- amorphous Hf2Si2O5N2 network, reaction Hf-O + NH3 → Hf-NH2 + H-O of one molecule with one Hf-O bond, at one 1.96 Å bond picked for a low product, with the attacked Hf bonded to 6 O, and the leaving O to 2 Hf at an angle of 147° to the bond: r²SCAN on r²SCAN+rVV10 geometries (remark: barely checked against measurements; a learned potential made the glass; other bonds change too; probably about 0.2 eV too low, to judge by coupled cluster on molecules; the search is unsure in glasses with a metal; includes the molecule's move from another atom, where it may react more easily; the attacked bond doesn't fully break) ΔE‡ relative to the molecule's lowest minimum beside the bond 1.33 eV
- monoclinic HfO2, Y_Hf–Mg_Hf pair, charge 0, spin 1/2, about C1 symmetry, nucleus: Hf with 7 O at 2.09 to 2.26 Å, 3.1 Å from the atom with the most spin: DD-PBE0 on HSE06 geometries spin density integrated over the atom's Voronoi cell -0.005 electrons